First-principles data

When a neutral Sb vacancy (site 5 of 8) in Ga7AlSb8 in R3m (48-atom cell) is calculated with r²SCAN, the calculated energy gap between occupied and unoccupied states is 0.000 eV.